Calculated properties

Q: What does GGA-PBE give for GeBiGaTe4 in I-4m2?
A: The atomic volume is 31 Å^3/atom.

Task: estimate the r2SCAN meta-GGA result for NiCoSi₄ in No. 123 (under biaxial strain of -4.5% in the (001) plane).
Answer: atomic volume 12 Å^3/atom